DFT results

4H-SiC (space group P63mc), Cl on C's site next to vanadium (V, which isn't a vacancy) on Si's site, 4H polytype, charge +3, spin 1/2, on the quasi-cubic site of C and the quasi-cubic site of Si, about Cs symmetry, nucleus: C with 4 Si at 1.85 to 1.89 Å, 3.96 Å from the atom with the most spin, mean of 2 alike by DD-PBE0 on HSE06 geometries => isotropic ¹³C hyperfine coupling constant 8.03 MHz, dipolar part of the ¹³C hyperfine interaction, (A∥ − A_iso)/2 1.15 MHz, spin density integrated over the atom's Voronoi cell 0.009 electrons
C (space group Fd-3m), Cd_C center, charge -1, spin 1/2, about C3v symmetry, nucleus: C with 4 C at 1.49 to 1.56 Å, 1.49 Å from the atom with the most spin, mean of 3 alike by r2SCAN on HSE06 geometries (remark: in a test radical the isotropic part was over 25% off the all-electron value) => isotropic ¹³C hyperfine coupling constant -18.7 MHz, dipolar part of the ¹³C hyperfine interaction, (A∥ − A_iso)/2 1.08 MHz